DFT results

Formula	System	Theory	Remark	Oxygen 1s ionisation energy referred to the adsorbate-free surface's vacuum level after calibration against a single measured line [eV]	Binding energy offset of the oxygen 1s photoemission peak from the substrate's own peak [eV]
(101) face of alpha-cristobalite SiO2 carrying 4.9 hydroxyls per square nanometre as single silanols	surface O atom (bonded to H and Si, and to Zr of the adsorbate; 0.1 Å above the adsorbate-free surface's top heavy atom) beside the adsorbed product of the step O-H* + Zr(NMe2)4 → O-Zr(NMe2)3* + HNMe2, coverage = 0.61/nm2	PBEsol ΔSCF on r2SCAN+rVV10 geometries	its lab check passed, but had no case like this; the product may have lower forms	538.84	0.90